Simulation summary

- Ru(0001), with a quarter layer of O in hcp hollows (2×2), C atom (bonded to 3 H and C; one of 3 alike) of intact adsorbed tBuNH2, coverage 0.99 per nm²: r2SCAN on r2SCAN+rVV10 geometries ground-state q_Bader(C) -0.03 e, peak-to-peak variation of the initial-state carbon 1s shift among like atoms 0.27 eV
- amorphous InGaZnO4 quenched at 270 K/ps, O atom (neighbours Ga at 2.06 Å (which has 5 O), Zn at 2.12 Å (4 O), In at 2.22 Å (5 O), In at 2.41 Å (4 O), In at 2.55 Å (5 O); 5.05 Å from the defect) at an O vacancy holding one H (charge 0; as H on metal; the missing O was bonded to 1 In, 1 Ga and 1 Zn; nearest metals Zn at 1.4 Å, Ga at 2.0 Å, In at 3.0 Å, In at 3.2 Å and Ga at 3.3 Å): LAK on r2SCAN geometries (remark: a learned potential made the glass; it may ionize in a larger cell; this form is never the stable one in HSE06) site-projected s spin magnetisation (PAW sphere) 0.010 electrons, p contribution to the atom's net spin in its projector augmented-wave (PAW) sphere 0.083 electrons
- a single Ru adatom on Mo(110) with Bi in a quarter of its top layer: DFT (PBEsol) (remark: not checked against measurements; the adatom is metastable, as it's lower once it enters or rearranges the surface; it may sink or react before it hops; the adatom is partly embedded, or the surface buckles under it; the added element's arrangement is assumed) minimum activation energy for surface diffusion by hopping 1.287 eV, barrier for replacement of a surface-layer atom by the adatom (exchange process) 0.184 eV
- O-deficient site (V_O) with added H close to the a-HfO2/a-InGaZnO4 interface, 1.9 Å into the amorphous HfO2 from interface 1: hybrid DFT (HSE06) (remark: one site in one model) net spin polarization N↑ − N↓ in charge state +1 0.00 Bohr magnetons, nearest-neighbour distance of the H atom (H–Zn), q = +1 1.722 angstrom, IAO atomic charge of H for the defect in charge state +1 -0.42 e